{"compound": "amorphous InGaZnO4 of low density (5.53 g/cm³)", "system": "O atom (bonded to 2 In, 1 Ga and 1 Zn; 3.81 Å from the defect) at an O vacancy holding one H (charge -1; as H on metal; the missing O was bonded to 3 In and 1 Ga; nearest metals Zn at 1.4 Å, In at 1.8 Å, In at 2.3 Å, Ga at 3.0 Å and Ga at 3.5 Å)", "method": "r²SCAN", "remark": "such values missed their lab check; a learned potential made the glass; metals trap two of the electrons, and in HSE06 such forms are almost never as stable as charge +1; includes a lasting rearrangement of the glass", "¹⁷O C_Q [MHz]": -1.87, "EFG tensor asymmetry": 0.17}
{"compound": "GeF3 + Br⁻ channel of DEA to gaseous GeF3Br", "method": "B2GP-PLYP-D3(BJ)//ωB97X-D3(BJ)", "remark": "not checked against measurements", "thermochemical reaction threshold ΔE(0 K) [eV]": 0.16}